Computed values

An O atom (bonded to H and C) of gaseous acetic acid (AcOH) (isolated molecule) was studied in CCSD(T) with a fixed core hole on r2SCAN+rVV10 geometries, where its core-level O 1s binding-energy shift (relative to O bonded to 2 H in gaseous H2O) equals 0.32 eV.
Within PBEsol ΔSCF on r2SCAN+rVV10 geometries, an O atom (bonded to C) of intact adsorbed CO on HfO2(-111) (monoclinic, clean surface) (coverage 0.76 per nm²) (remark: not checked against measurements; less sure, as electrons probably drifted into a level that the hole pulls down) is found to have a core-level O 1s binding-energy shift (relative to O bonded to C in gaseous CO) of -2.13 eV.
Within HSE06 ΔSCF on r2SCAN geometries, the O atom (of those within 4 Å) whose 1s level changes most at an O vacancy holding one H (charge -1; with two electrons trapped on metals) in amorphous In-Ga-Zn oxide (In:Ga:Zn = 3:1:1) (remark: not checked against measurements; a learned potential made the glass; without the cell's charged background, about 0.2 eV higher per unit of positive charge; most sites may ionize in a larger cell; some sites aren't minima in HSE06; some sites include a lasting rearrangement of the glass; most sites are probably less stable than at charge +1) is found to have a core-level O 1s binding-energy shift (relative to its element's mean in the defect-free film, mean over the 3 sites where it's bonded to 3 In and 1 Ga) of 0.23 eV, a core-level O 1s binding-energy shift (relative to its element's mean in the defect-free film, mean over the 5 sites where it's bonded to 3 In and 1 Zn) of -0.42 eV and a core-level O 1s binding-energy shift (relative to its element's mean in the defect-free film, mean over the 3 sites where it's bonded to 4 In) of -0.66 eV.
Ga on Al's site next to Y on Al's site in α-Al2O3 (R-3c) (charge 0, atom: O with 2 Al at 1.83 to 1.85 Å, 1 Ga at 2.04 Å and 1 Y at 2.28 Å, 2.0 Å from the defect) was studied in HSE06 ΔSCF on r2SCAN geometries (remark: such values missed their lab check), where its core-level O 1s binding-energy shift (relative to the perfect crystal) equals -0.49 eV.
Within HSE06 ΔSCF on r2SCAN geometries, the O atom (of those within 4 Å) whose 1s level changes most at interstitial H (charge -1) in In-Ga-Zn oxide (amorphous, 2:1:3 metal atomic ratio) (remark: not checked against measurements; a learned potential made the glass; without the cell's charged background, about 0.2 eV higher per unit of positive charge; some sites aren't minima in HSE06; some sites include a lasting rearrangement of the glass; most sites probably have a lower form) is found to have a core-level O 1s binding-energy shift (relative to its element's mean in the defect-free film, mean over 28 sites) of -0.32 eV, a core-level O 1s binding-energy shift (relative to its element's mean in the defect-free film, lowest of 28 sites) of -0.96 eV, a core-level O 1s binding-energy shift (relative to its element's mean in the defect-free film, highest of 28 sites) of 0.46 eV, a core-level O 1s binding-energy shift (relative to its element's mean in the defect-free film, mean over the 3 sites where it's bonded to 1 Ga and 3 Zn) of -0.21 eV, a core-level O 1s binding-energy shift (relative to its element's mean in the defect-free film, mean over the 3 sites where it's bonded to 2 In and 1 Ga) of -0.65 eV and a core-level O 1s binding-energy shift (relative to its element's mean in the defect-free film, mean over the 3 sites where it's bonded to 2 In and 1 Zn) of -0.64 eV.
An O atom (neighbours Ga at 1.90 Å (which has 4 O), In at 2.06 Å (4 O), In at 2.16 Å (5 O); 2.0 Å from the defect) at an O vacancy holding one H (charge -1; as H on metal; the missing O was bonded to 3 In and 1 Ga; nearest metals In at 1.9 Å, Ga at 2.1 Å, In at 2.1 Å, In at 2.6 Å and In at 3.3 Å) in amorphous indium gallium oxide with an atomic In:Ga ratio of 2:1 was studied in HSE06 ΔSCF on r2SCAN geometries (remark: not checked against measurements; a learned potential made the glass; the structure isn't a minimum in HSE06; it may ionize in a larger cell; metals trap two of the electrons, and in HSE06 such forms are almost never as stable as charge +1; without the cell's charged background, about 0.2 eV higher per unit of positive charge), where its core-level O 1s binding-energy shift (relative to its element's mean in the defect-free film) equals 0.13 eV.
Within r2SCAN ΔSCF on r2SCAN+rVV10 geometries, an O atom (bonded to 2 H, and to Ti of the surface; donating 2 H bonds to O) of intact adsorbed H2O on pristine (101) facet of anatase TiO2 (coverage 0.86 per nm²) (remark: not checked against measurements) is found to have a core-level O 1s binding-energy shift (relative to O bonded to 2 H in gaseous H2O) of -0.52 eV, an initial-state part of the O 1s shift (relative to O bonded to 2 H in gaseous H2O) of 1.79 eV and a final-state (screening) part of the O 1s shift (relative to O bonded to 2 H in gaseous H2O) of -2.31 eV.
An O atom (bonded to 1 Ti at 1.74 Å, 1 Al at 1.97 Å and 1 In at 2.44 Å; bonded to the added Ti; 0.7 Å into the amorphous In3GaZn2O8 from the interface) at Ti on In's site with added H (charge +2; 1.9 Å into the amorphous In3GaZn2O8 from the interface) in a stack of amorphous Al2O3 on an amorphous In3GaZn2O8 substrate was studied in r2SCAN ΔSCF on HSE06 geometries (remark: atoms' shifts narrowly missed their lab check; one small model of the interface), where its core-level O 1s binding-energy shift (relative to the same atom without the defect) equals 0.94 eV.
Within PBEsol ΔSCF on HSE06 geometries, an O atom (bonded to 1 Ga at 1.81 Å, 1 Al at 1.83 Å and 1 Mg at 1.94 Å; bonded to the added Mg; 0.3 Å into the amorphous Al2O3 from the interface) at a Ga dangling bond (backed by two As and one O) with Mg in place of the Ga (charge +2; 0.2 Å into the amorphous Al2O3 from the interface) in a stack of Al2O3 on gallium-terminated (001) GaAs (remark: atoms' shifts narrowly missed their lab check; one small model of the interface; includes a wider rearrangement of the stack; atoms move off their sites; the defect has rebonded away from its first site) is found to have a core-level O 1s binding-energy shift (relative to the same atom without the defect) of 0.83 eV, an initial-state part of the O 1s shift (relative to the same atom without the defect) of 0.70 eV and a final-state (screening) part of the O 1s shift (relative to the same atom without the defect) of 0.13 eV.
An O atom (bonded to 2 Al at 1.82 to 1.84 Å and 1 Ga at 1.91 Å; 3.7 Å from the defect's centre; 0.9 Å into the amorphous Al2O3 from the interface at the Ga face (0001) of Al0.25Ga0.75N) at interstitial H (charge +1; 0.7 Å into the amorphous Al2O3 from the interface at the Ga face (0001) of Al0.25Ga0.75N) in a stack of Al2O3 on Al0.25Ga0.75N(0001) was studied in r2SCAN ΔSCF on HSE06 geometries (remark: atoms' shifts narrowly missed their lab check; one small model of the interface; the glass has partly ordered; a bond of the stack has broken), where its core-level O 1s binding-energy shift (relative to the mean line inside the amorphous Al2O3 without the defect) equals 0.45 eV.
An O atom (of a hydroxyl; neighbours Zn at 2.02 Å (which has 4 O), Zn at 2.11 Å (5 O), Ga at 2.23 Å (4 O); H at 0.967 Å; 0.97 Å from the defect) at interstitial H (charge -1; as a hydroxyl; nearest metals Ga at 2.5 Å, Zn at 2.5 Å, Zn at 2.5 Å, Ga at 3.0 Å and Ga at 3.0 Å) in amorphous Ga-Zn oxide (Ga:Zn = 2:1) was studied in HSE06 ΔSCF on r2SCAN geometries (remark: a learned potential made the glass; metals trap two of the electrons; includes a lasting rearrangement of the glass; without the cell's charged background, about 0.2 eV higher per unit of positive charge), where its core-level O 1s binding-energy shift (relative to its element's mean in the defect-free film) equals 0.38 eV.
An O atom (bonded to 2 Hf at 2.02 to 2.06 Å and 1 Mg at 2.06 Å; bonded to the added Mg; 4.5 Å into the monoclinic HfO2(010) from the electrode's outer plane) at Mg on Hf's site (3.2 Å into the monoclinic HfO2(010) from the electrode's outer plane) in a stack of Mo(110)/m-HfO2(010)/Mo(110) MIM structure with 5.6 added oxygen atoms per nm² was studied in PBEsol ΔSCF on r2SCAN geometries (remark: atoms' shifts narrowly missed their lab check; one small model of the interface; the shift's zero is unsure by a few tenths of an eV), where its core-level O 1s binding-energy shift (relative to the mean line 3 to 5.5 Å from the metal in the monoclinic HfO2(010) without the defect) equals -0.74 eV, its initial-state part of the O 1s shift (relative to the mean line 3 to 5.5 Å from the metal in the monoclinic HfO2(010) without the defect) equals -0.94 eV and its final-state (screening) part of the O 1s shift (relative to the mean line 3 to 5.5 Å from the metal in the monoclinic HfO2(010) without the defect) equals 0.20 eV.
Within HSE06 ΔSCF, an O atom (bonded to 1 H at 0.98 Å and 2 Ge at 1.89 to 2.04 Å; bonded to the added H; 0.5 Å into the amorphous GeO2 from the interface) at interstitial H (charge +1; 0.1 Å into the amorphous GeO2 from the interface) in a stack of (001)Ge/GeO2 structure (remark: atoms' shifts narrowly missed their lab check; one small model of the interface) is found to have a core-level O 1s binding-energy shift (relative to the mean line inside the amorphous GeO2 without the defect) of 1.70 eV.
The O atom (of those within 4 Å) whose 1s level changes most at an O vacancy (charge +2) in amorphous indium zinc oxide with an atomic In:Zn ratio of 5:1 was studied in r2SCAN ΔSCF (remark: not checked against measurements; a learned potential made the glass; without the cell's charged background, about 0.2 eV higher per unit of positive charge; some sites aren't minima in HSE06; some sites include a lasting rearrangement of the glass), where its core-level O 1s binding-energy shift (relative to its element's mean in the defect-free film, mean over 34 sites) equals 0.33 eV, its core-level O 1s binding-energy shift (relative to its element's mean in the defect-free film, lowest of 34 sites) equals -0.76 eV, its core-level O 1s binding-energy shift (relative to its element's mean in the defect-free film, highest of 34 sites) equals 1.04 eV, its core-level O 1s binding-energy shift (relative to its element's mean in the defect-free film, mean over the 4 sites where it's bonded to 2 In and 1 Zn) equals 0.04 eV, its core-level O 1s binding-energy shift (relative to its element's mean in the defect-free film, mean over the 7 sites where it's bonded to 3 In) equals 0.16 eV and its core-level O 1s binding-energy shift (relative to its element's mean in the defect-free film, mean over the 8 sites where it's bonded to 3 In and 1 Zn) equals 0.44 eV.
An O atom (neighbours Ga at 1.81 Å (which has 3 O), Ga at 1.84 Å (4 O), Zn at 1.98 Å (4 O); 2.88 Å from the defect) at an O vacancy holding one H (charge -1; as H on metal; the missing O was bonded to 2 In and 1 Ga; nearest metals In at 1.8 Å, In at 1.8 Å, Ga at 2.1 Å, In at 3.1 Å and Ga at 3.2 Å) in In-Ga-Zn oxide (amorphous, 4:2:3 metal atomic ratio) was studied in LAK ΔSCF on r2SCAN geometries (remark: not checked against measurements; a learned potential made the glass; it may ionize in a larger cell; metals trap two of the electrons, and in HSE06 such forms are almost never as stable as charge +1; without the cell's charged background, about 0.2 eV higher per unit of positive charge), where its core-level O 1s binding-energy shift (relative to its element's mean in the defect-free film) equals 0.37 eV.
An O atom (neighbours Ga at 1.82 Å (which has 4 O), Ga at 1.89 Å (4 O), Zn at 2.00 Å (4 O)) in amorphous gallium zinc oxide with an atomic Ga:Zn ratio of 1:2 (defect-free, quenched sample 5) was studied in r2SCAN ΔSCF (remark: not checked against measurements; a learned potential made the glass), where its core-level O 1s binding-energy shift (relative to its element's mean in the defect-free film) equals 0.27 eV.
Within LAK ΔSCF on r2SCAN geometries, an O atom (neighbours Zn at 1.96 Å (which has 4 O), In at 2.11 Å (5 O), In at 2.23 Å (6 O), In at 2.46 Å (5 O); 2.14 Å from the defect) at an O vacancy (charge +2; the missing O was bonded to 2 In and 1 Ga; nearest metals In at 1.7 Å, Ga at 2.1 Å, In at 2.5 Å, Ga at 2.8 Å and Zn at 3.0 Å) in In-Ga-Zn oxide (amorphous, 2:3:1 metal atomic ratio) (remark: not checked against measurements; a learned potential made the glass; includes a lasting rearrangement of the glass; without the cell's charged background, about 0.2 eV higher per unit of positive charge) is found to have a core-level O 1s binding-energy shift (relative to its element's mean in the defect-free film) of 0.61 eV.
An O atom (bonded to 2 Si at 1.62 to 1.65 Å with an angle of 137°; 2.3 Å from the defect's centre; 1.9 Å into the amorphous SiO2 from the interface) at a Si dangling bond (backed by three O) with added Br (charge 0; 2.9 Å into the amorphous SiO2 from the interface) in a stack of (001)Si/SiO2 structure was studied in HSE06 ΔSCF (remark: atoms' shifts narrowly missed their lab check; one small model of the interface), where its core-level O 1s binding-energy shift (relative to the mean line inside the amorphous SiO2 without the defect) equals -0.36 eV.
Within LAK ΔSCF on r2SCAN geometries, an O atom (neighbours Ga at 1.87 Å (which has 5 O), Ga at 1.95 Å (6 O), Ga at 1.98 Å (5 O), Ga at 2.34 Å (4 O); 3.74 Å from the defect) at an O vacancy (charge 0; the missing O was bonded to 3 Ga; nearest metals Ga at 1.5 Å, Ga at 1.6 Å, Ga at 2.2 Å, Ga at 3.1 Å and Zn at 3.5 Å) in amorphous Ga-Zn oxide (Ga:Zn = 5:1) (remark: not checked against measurements; a learned potential made the glass) is found to have a core-level O 1s binding-energy shift (relative to its element's mean in the defect-free film) of -0.22 eV.
An O atom (of a hydroxyl; neighbours Ga at 1.90 Å (which has 3 O), Ga at 1.94 Å (5 O); H at 0.973 Å; 0.97 Å from the defect) at interstitial H (charge -1; as a hydroxyl; nearest metals Ga at 2.5 Å, Ga at 2.6 Å, In at 2.8 Å, In at 3.0 Å and In at 3.1 Å) in amorphous indium gallium oxide with an atomic In:Ga ratio of 1:2 was studied in LAK ΔSCF on r2SCAN geometries (remark: a learned potential made the glass; metals trap two of the electrons, and in HSE06 such forms are almost never as stable as charge +1; includes a lasting rearrangement of the glass; without the cell's charged background, about 0.2 eV higher per unit of positive charge), where its core-level O 1s binding-energy shift (relative to its element's mean in the defect-free film) equals 1.26 eV.
Within HSE06 ΔSCF on r2SCAN+rVV10 geometries, an O atom (in C4H11O3Si; bonded to H and Si; accepting an H bond from O, donating an H bond to O) of the adsorbed product of the step O-Si(OEt)3* + H2O → O-Si(OH)(OEt)2* + EtOH (earlier: Si(OEt)4 binds at O-H and loses OEt as EtOH) on a-InGaZnO4 with OH coverage of 6.9 nm⁻² (coverage 0.86 per nm²) (remark: not checked against measurements; one small patch, and a learned potential made the glass; the surface is metastable, as it has a lower form; the product may have lower forms) is found to have a core-level O 1s binding-energy shift (relative to O bonded to 2 H in gaseous H2O) of -3.57 eV.
Within LAK ΔSCF on r2SCAN geometries, an O atom (bonded to 3 Zr at 2.09 to 2.11 Å; 2.8 Å from the defect's centre; 4.7 Å into the monoclinic ZrO2(010) from the electrode's outer plane) at interstitial O (4.3 Å into the monoclinic ZrO2(010) from the electrode's outer plane) in a stack of (010)-oriented monoclinic ZrO2 between two (001)-oriented TiN electrodes with O added at an areal density of 5.5 nm⁻² (remark: atoms' shifts narrowly missed their lab check; one small model of the interface; includes a wider rearrangement of the stack; the shift's zero is unsure by a few tenths of an eV) is found to have a core-level O 1s binding-energy shift (relative to the mean line 3 to 5.5 Å from the metal in the monoclinic ZrO2(010) without the defect) of -0.26 eV.
Within LAK ΔSCF on r2SCAN geometries, an O atom (neighbours Ga at 1.86 Å (which has 5 O), Zn at 1.96 Å (4 O), Ga at 1.98 Å (5 O), Ga at 2.22 Å (4 O); 2.44 Å from the defect) at interstitial H (charge -1; as H on metal; nearest metals Ga at 1.6 Å, Zn at 2.4 Å, Ga at 2.8 Å, Zn at 2.9 Å and Ga at 3.0 Å) in In-Ga-Zn oxide (amorphous, 1:4:1 metal atomic ratio) (remark: not checked against measurements; a learned potential made the glass; usually not the lowest form at this charge; without the cell's charged background, about 0.2 eV higher per unit of positive charge) is found to have a core-level O 1s binding-energy shift (relative to its element's mean in the defect-free film) of 0.00 eV.
Within HSE06 ΔSCF, an O atom (bonded to 2 Si at 1.61 to 1.64 Å with an angle of 158°; 2.2 Å from the defect's centre; at the Si0.75Ge0.25/SiO2 interface at the channel's lower face) at a Si dangling bond (backed by two Ge and one O) with added S (charge -1; 0.9 Å into the amorphous SiO2 from the Si0.75Ge0.25/SiO2 interface at the channel's lower face) in a stack of HfO2/SiO2 on strained Si0.75Ge0.25(001) with the in-plane lattice constant of Si (remark: atoms' shifts narrowly missed their lab check; one small model of the interface; the alloy is an ordered stand-in) is found to have a core-level O 1s binding-energy shift (relative to the mean line inside the amorphous SiO2 on the channel's upper face without the defect) of -1.78 eV.
An O atom (of a hydroxyl; neighbours Ga at 1.95 Å (which has 5 O), In at 2.20 Å (6 O); H at 0.969 Å; 0.97 Å from the defect) at interstitial H (charge -1; as a hydroxyl; nearest metals Ga at 2.5 Å, In at 2.7 Å, Ga at 2.7 Å, Ga at 2.9 Å and Ga at 2.9 Å) in amorphous In-Ga oxide (In:Ga = 1:5) was studied in LAK ΔSCF on r2SCAN geometries (remark: a learned potential made the glass; metals trap two of the electrons, and in HSE06 such forms are almost never as stable as charge +1; without the cell's charged background, about 0.2 eV higher per unit of positive charge), where its core-level O 1s binding-energy shift (relative to its element's mean in the defect-free film) equals 0.91 eV.
Within HSE06 ΔSCF, an O atom (bonded to 2 Si at 1.60 to 1.61 Å with an angle of 164°; 3.5 Å from the defect's centre; 0.6 Å into the amorphous Si4O5N2 from the interface) at a Si dangling bond (backed by three Si, a model of the Pb1 centre) with added SH (charge 0; 0.4 Å into the Si from the interface) in a stack of (001)Si/Si4O5N2 structure (remark: atoms' shifts narrowly missed their lab check; one small model of the interface) is found to have a core-level O 1s binding-energy shift (relative to the same atom without the defect) of 0.11 eV.
Within r2SCAN ΔSCF, an O atom (neighbours Ga at 1.86 Å (which has 4 O), Zn at 2.01 Å (4 O), Zn at 2.04 Å (4 O), In at 2.23 Å (4 O); 3.32 Å from the defect) at an O vacancy with one H 3.3 Å away (charge -1; as H on metal; the missing O was bonded to 2 In and 2 Zn; the metals nearest to the vacant site are In at 1.6 Å, Zn at 1.8 Å, Zn at 2.0 Å, Zn at 2.3 Å and Zn at 3.6 Å) in In-Ga-Zn oxide (amorphous, 5:1:6 metal atomic ratio) (remark: not checked against measurements; a learned potential made the glass; it may ionize in a larger cell; metals trap two of the electrons, and in HSE06 such forms are almost never as stable as charge +1; without the cell's charged background, about 0.2 eV higher per unit of positive charge) is found to have a core-level O 1s binding-energy shift (relative to its element's mean in the defect-free film) of 0.29 eV.
An O atom (bonded to 3 Zr at 2.07 to 2.23 Å; 3.2 Å from the defect's centre; 5.9 Å into the amorphous ZrO2 from the other interface) at an O vacancy (charge 0; 5.7 Å into the amorphous ZrO2 from the interface) in a stack of amorphous ZrO2 on an amorphous Al2O3 substrate was studied in HSE06 ΔSCF (remark: atoms' shifts narrowly missed their lab check; one small model of the interface; includes a wider rearrangement of the stack), where its core-level O 1s binding-energy shift (relative to the same atom without the defect) equals 0.06 eV.
An O atom (bonded to 1 S at 1.51 Å and 1 Al at 1.94 Å with an angle of 146°; 0.0 Å from the defect's centre; 0.1 Å into the amorphous Al2O3 from the interface) at an O dangling bond (backed by two Al) (charge +1; 0.1 Å into the amorphous Al2O3 from the interface) in a stack of a-Al2O3 on monolayer MoS2 was studied in r2SCAN ΔSCF on HSE06+D3(BJ) geometries (remark: atoms' shifts narrowly missed their lab check; one small model of the interface; includes a wider rearrangement of the stack; atoms move off their sites; the defect has rebonded away from its first site), where its core-level O 1s binding-energy shift (relative to the same atom without the defect) equals 0.44 eV.
An O atom (bonded to O and Si of the surface) of adsorbed atomic O on SiO2 (amorphous, 4.1 surface F per nm²) (coverage 0.69 per nm²) was studied in r2SCAN ΔSCF on r2SCAN+rVV10 geometries (remark: not checked against measurements; one small patch, and a learned potential made the glass; the surface is metastable, as it has a lower form; a bond of the surface opens; less sure, as electrons probably drifted into a level that the hole pulls down), where its core-level O 1s binding-energy shift (relative to O bonded to 2 H in gaseous H2O) equals -0.18 eV and its final-state (screening) part of the O 1s shift (relative to O bonded to 2 H in gaseous H2O) equals -2.83 eV.
Within r2SCAN ΔSCF, an O atom (neighbours Ga at 1.86 Å (which has 4 O), In at 2.06 Å (6 O), In at 2.17 Å (6 O); 3.73 Å from the defect) at an O vacancy with one H 4.1 Å away (charge -1; as H on metal; the missing O was bonded to 3 In and 1 Ga; the metals nearest to the vacant site are In at 1.6 Å, In at 1.7 Å, In at 2.5 Å, In at 3.3 Å and In at 3.4 Å) in In-Ga-Zn oxide (amorphous, 4:1:1 metal atomic ratio) (remark: not checked against measurements; a learned potential made the glass; it may ionize in a larger cell; metals trap two of the electrons, and in HSE06 such forms are almost never as stable as charge +1; without the cell's charged background, about 0.2 eV higher per unit of positive charge) is found to have a core-level O 1s binding-energy shift (relative to its element's mean in the defect-free film) of -0.40 eV.
An O atom (bonded to 1 Si at 1.66 Å and 1 Al at 1.70 Å with an angle of 148°; 3.3 Å from the defect's centre; 1.2 Å into the amorphous Al2SiO5 from the interface at the N face (000-1) of GaN) at an N dangling bond (backed by three Ga) with O in place of the N (charge 0; 1.2 Å into the GaN from the interface at the N face (000-1) of GaN) in a stack of Al2SiO5 on GaN(0001) was studied in PBEsol ΔSCF on HSE06 geometries (remark: atoms' shifts narrowly missed their lab check; one small model of the interface), where its core-level O 1s binding-energy shift (relative to the same atom without the defect) equals -0.08 eV, its initial-state part of the O 1s shift (relative to the same atom without the defect) equals -0.12 eV and its final-state (screening) part of the O 1s shift (relative to the same atom without the defect) equals 0.04 eV.